Formula  Symmetry  Theory  Result
PrCuAl3  I4mm  r2SCAN  volume 19.1 Å³ per atom
beryllium-doped c-BN grown at 1100 °C (anion share 0.5) with a doping level of 10^17 cm⁻³  -  Ours   (r2SCAN)  log10 of the holes per cm³ 16.63; acceptor level 0.174 eV; supersaturation -0.350 eV